Te at the P position in ordered InP0.4As0.6 [C2, #5] (1-in-6 replacement) was studied in LDA (remark: doubtful: it includes the strain energy of another functional's geometry), where its substitution energy equals 0.61 eV. Zr at the Sr position in cubic perovskite strontium germanate (1-in-8 replacement) was studied in r²SCAN, where its substitution energy equals 2.02 eV. Within r²SCAN, Bi at the Ge position in Ge3La4 [I-43d, #220] (1-in-12 replacement) is found to have a substitution energy of -0.26 eV. Within HSE, Cl substituting for F in Cs2RbGaF6 [Fm-3m] (1 in 18) (remark: doubtful: it includes the strain energy of another functional's geometry) is found to have a substitution energy of 2.21 eV.